Calculated properties

YRhIrGa2 (I-4m2) was studied in r2SCAN, where its unscreened Drude ħω_p equals 4.87 eV, its smallest principal Drude plasma energy ħω_p equals 4.20 eV, its ħω of the lowest plasmon equals 14.54 eV, its solar absorptance of an opaque sample equals 43 %, its visible light transmittance of a 10 nm film equals 25 % and its hyperbolic spectral bandwidth Δ(ħω) equals 0.00 eV.
DyIr3B2 (P6/mmm) was studied in r2SCAN, where its unscreened Drude ħω_p equals 4.40 eV, its smallest principal Drude plasma energy ħω_p equals 3.36 eV, its ħω of the lowest plasmon equals 21.81 eV, its solar absorptance of an opaque sample equals 44 %, its visible light transmittance of a 10 nm film equals 22 % and its hyperbolic spectral bandwidth Δ(ħω) equals 0.00 eV.
Ba2Pt4CuIn3 (P-4m2) was studied in r2SCAN, where its unscreened Drude ħω_p equals 4.20 eV, its smallest principal Drude plasma energy ħω_p equals 2.89 eV, its ħω of the lowest plasmon equals 10.51 eV, its plasmonic quality factor −ε1/ε2 at 633 nm equals 0.44, its solar absorptance of an opaque sample equals 39 % and its visible light transmittance of a 10 nm film equals 37 %.
SbAs3 (R3m) was studied in r2SCAN+rVV10, where its unscreened Drude ħω_p equals 2.36 eV, its ħω of the lowest plasmon equals 17.99 eV, its solar absorptance of an opaque sample equals 41 %, its visible light transmittance of a 10 nm film equals 14 %, its hyperbolic spectral bandwidth Δ(ħω) equals 0.00 eV and its interband ε2 averaged over 800–2500 nm equals 38.
Within r2SCAN, Sc5Al2 (R-3m) is found to have an unscreened Drude ħω_p of 2.04 eV, a smallest principal Drude plasma energy ħω_p of 1.70 eV, a ħω of the lowest plasmon of 13.72 eV, a solar absorptance of an opaque sample of 44 %, a visible light transmittance of a 10 nm film of 24 % and a hyperbolic spectral bandwidth Δ(ħω) of 0.00 eV.
Sr4CuAu3 (Pmm2) was studied in r2SCAN, where its unscreened Drude ħω_p equals 4.02 eV, its smallest principal Drude plasma energy ħω_p equals 3.09 eV, its ħω of the lowest plasmon equals 7.38 eV, its plasmonic quality factor −ε1/ε2 at 633 nm equals 0.54, its solar absorptance of an opaque sample equals 41 % and its visible light transmittance of a 10 nm film equals 48 %.
ordered Sr0.5Ca0.5Ga (Cmcm) was studied in r2SCAN, where its unscreened Drude ħω_p equals 2.86 eV, its smallest principal Drude plasma energy ħω_p equals 1.78 eV, its ħω of the lowest plasmon equals 11.25 eV, its plasmonic quality factor −ε1/ε2 at 633 nm equals 0.26, its solar absorptance of an opaque sample equals 49 % and its visible light transmittance of a 10 nm film equals 38 %.
W3B2 (P4/mbm) was studied in r2SCAN, where its unscreened Drude ħω_p equals 6.06 eV, its smallest principal Drude plasma energy ħω_p equals 5.51 eV, its plasmonic quality factor −ε1/ε2 at 633 nm equals 0.62, its solar absorptance of an opaque sample equals 32 %, its visible light transmittance of a 10 nm film equals 20 % and its hyperbolic spectral bandwidth Δ(ħω) equals 0.00 eV.